Computed values

[PET-OMAD-S (machine-learned potential)] Al₂WO₆ [P3̄1m]: lowest q = 0 optical phonon frequency ν_opt (minus sign if imaginary) = 256.5 cm⁻¹